Calculated properties

The reaction O-H* + Ta(NMe2)5 → O-Ta(NMe2)4* + HNMe2 (Ta(NMe2)5 = pentakis(dimethylamido)tantalum) at a full inhibitor layer of bis(dimethylamino)dimethylsilane (bound by SiMe2(NMe2)2 + H* → SiC4H12N* + C2H7N; 0.7 per nm²) on methylated a-SiO2 slab modeling SiOCH, bearing 2.8 Si-CH3 groups and 1.4 OH groups per nm² (1.45 nm² cell) was studied in HSE06-D3(BJ)//r²SCAN+rVV10 (remark: not checked against measurements; from a constrained structure, not a true saddle; one patch of a glass that a learned potential made; the slab may have a lower form), where its transition-state energy (relative to the separated reactants) equals 0.34 eV, its activation barrier (from the adsorbed state) equals 1.18 eV and its shift of the transition-state energy by the inhibitor (inhibited less uninhibited surface, each at its best site) equals 1.31 eV.

Within PBE0-D3(BJ) on r²SCAN+rVV10 geometries, the reaction As-Se + H2O → As-OH + H-Se of one molecule with one As-Se bond in amorphous As2Se3 (lowest found in a search over such bonds) (remark: barely checked against measurements; a learned potential made the glass; probably about 0.2 eV too low, to judge by coupled cluster on molecules; the molecule may have easier ways to react; includes a lasting rearrangement of the glass) is found to have a transition-state energy (relative to the free gas and the empty glass) of 0.54 eV.